First-principles data

Task: estimate the HSEsol result for CuAu-I GaAlAs₂.
Answer: calculated band gap 1.83 eV

Task: estimate the r2SCAN+rVV10 result for monoclinic Ag₃TaSe₂S₂(0 0 1) in C2 (atoms: as cut).
Answer: semilocal ionisation energy 4.83 eV and semilocal electron affinity 3.67 eV

Q: What does RPBE give for orthorhombic NbNiGe(2 1 0) in Pnma?
A: The adsorption energy of OH by RPBE is -0.90 eV, the adsorption energy of Cl by RPBE is -1.32 eV and the adsorption energy of Cl less that of OH by RPBE is -0.422 eV.

Q: What does r2SCAN+U, with Gd³⁺ and U = 5 eV give for triclinic CaGd₄O₇ in P1̄ (U: 5, valence: 3)?
A: The position of the highest filled 4f level by r2SCAN+U is -4.6 eV and the position of the lowest empty 4f level by r2SCAN+U is 7.0 eV.

Task: estimate the DFT-r2SCAN result for monoclinic Ca₂MnIrO₆ in P2₁/c.
Answer: net magnetic moment 0.20 μB/atom

Task: estimate the DFT-r2SCAN result for triclinic CuV₆O₁₅ in P1 (remark: the magnetic order is undecided).
Answer: net magnetic moment 0.02 μB/atom

Task: estimate the DFT-PBEsol result for monoclinic Cs₃CdTe₃ in C2/m.
Answer: shear modulus 8 GPa and Young's modulus 20 GPa

Q: What does HSE06+D3 give for monoclinic Ba₂Bi₂O₂Te₃ in C2/m?
A: The calculated least direct gap is 1.72 eV, the calculated band gap with spin-orbit coupling is 0.92 eV, the density is 7.19 g/cm³ and the energy above competing phases is -58 meV/atom.

Task: estimate the DFT-r2SCAN result for LaNiIn in P-62m.
Answer: density 7.74 g/cm³, energy above competing phases 41 meV/atom, cohesive energy 4.16 eV/atom and states at Fermi level 0.94 per eV per atom

Task: estimate the DFT-r2SCAN result for interstitial Ga in Rh2WO6 in P42/mnm.
Answer: binding energy of one added Ga atom -1.18 eV, volume that one added Ga atom takes up 15.9 Å³ and change of the cell's net moment with one Ga atom added 2.62 μB

Task: estimate the band alignment (HSE06, as a correction to r2SCAN+rVV10) result for the (0001) surface of CsTbS2 in P63/mmc (remark: 4f levels left out).
Answer: limiting barrier from GaAs by HSE06 -2.90 eV, barrier for holes from GaAs by HSE06 at the most stable face -2.90 eV and barrier for electrons from GaAs by HSE06 at the most stable face 4.52 eV

Q: What does DFT-r2SCAN give for trigonal Ba₂₄Zr₅RuO₃₆(101̄1) in P3̄?
A: The surface energy is 0.81 J/m2.

Task: estimate the DFT-r2SCAN result for rhombohedral Cu₃VTe₃Se(112̄0) in R3m.
Answer: surface energy 0.56 J/m2

Task: estimate the r2SCAN+U result for Na2Ti12O25 in P1.
Answer: calculated band gap 3.45 eV

Task: estimate the derived from HSE06, and from the study of doping limits (r2SCAN, against HSE06's band edges) result for tetragonal AgCd₂AlO₄ in I4̄2m.
Answer: span between the two doping limits 0.50 eV

Q: What does r2SCAN, against HSE06's band edges give for a vanadium interstitial in hexagonal InAlO₃ in P6₃/mmc?
A: The defect's deepest level, from the nearer band edge is 1.99 eV.